## dissociation of adsorbed CH3NC(CH3)NCH2 into adsorbed CH3NC(CH3)NCH and H on Ru(10-11)
harmonic transition-state theory on optB88-vdW//rev-vdW-DF2 results
remark: the same calculation in rev-vdW-DF2 missed its lab check on barriers
log10 of the forward rate coefficient in s⁻¹ at 200 °C: 10.8
log10 of the forward rate coefficient in s⁻¹ at 300 °C: 11.2
log10 of the forward rate coefficient in s⁻¹ at 400 °C: 11.5
base-10 logarithm of the per-site reverse rate constant in s⁻¹ at 300 °C and unit coverages: 6.2
log10 of the reactive uptake coefficient per gas-surface collision at T = 300 °C: 0.0

## CH2CC* + O* → CHCC* + OH* on Mo(321)
harmonic transition-state theory on optB88-vdW//rev-vdW-DF2 results
remark: the same calculation in rev-vdW-DF2 missed its lab check on barriers
log10 of the forward rate constant in s⁻¹ at 200 °C, per site at unit coverages: -2.0
log10 of the forward rate constant in s⁻¹ at 300 °C, per site at unit coverages: 0.6
log10 of the forward rate constant in s⁻¹ at 400 °C, per site at unit coverages: 2.4
base-10 logarithm of the per-site reverse rate constant in s⁻¹ at 300 °C and unit coverages: 2.6